## orthorhombic RhYGe (Pnma), (100) surface plane, top layer a half-occupied layer of Y, then Rh
r²SCAN results
outward shift δz of outer Y atoms with respect to mid-slab: -0.16 angstrom

## orthorhombic CrCoF5 (Immm), (010) surface plane, top layer F, then CoCrF3
r²SCAN+U results
outward shift δz of outer F atoms with respect to mid-slab: -0.01 angstrom

## orthorhombic GeAsTe2 (Pmmm), (001) surface plane, top layer a half-occupied layer of GeTe, then AsTe
r²SCAN+rVV10 results
outward shift δz of outer Ge atoms with respect to mid-slab: -0.20 angstrom
outward shift δz of outer Te atoms with respect to mid-slab: -0.11 angstrom

## hexagonal Ca5As3 (P63/mcm), (0001) surface plane, top layer a half-occupied layer of Ca, then Ca3As3
r²SCAN+rVV10 results
outward shift δz of outer Ca atoms with respect to mid-slab: -0.17 angstrom

## hexagonal CrSr3N3 (P63/m), (10-10) surface plane, top layer Sr, then N and Sr
r²SCAN results
outward shift δz of outer Sr atoms with respect to mid-slab: 0.01 angstrom

## indium vanadate-III, (110) surface plane, top layer O, then V and 2 O
r²SCAN results
outward shift δz of outer O atoms with respect to mid-slab: -0.18 angstrom

## SrCo2Ge2 (I4/mmm), (101) surface, ending in half a plane of Sr over Co
r²SCAN results
outward shift δz of outer Sr atoms with respect to mid-slab: -0.11 angstrom

## L10 ZnPd (P4/mmm), (101) surface plane, top layer ZnPd, then ZnPd
r²SCAN results
outward shift δz of outer Zn atoms with respect to mid-slab: 0.09 angstrom
outward shift δz of outer Pd atoms with respect to mid-slab: -0.12 angstrom